DFT results

Ga2Cu4La3 (C2/m) | r2SCAN meta-GGA | mean Bader effective charge Q_B of La: 1.26 e | mean Bader effective charge Q_B of Cu: -0.65 e | mean Bader effective charge Q_B of Ga: -0.59 e
Na2Co5Mo4O16Cl4 (P-1) | r²SCAN+U | B_0: 67 GPa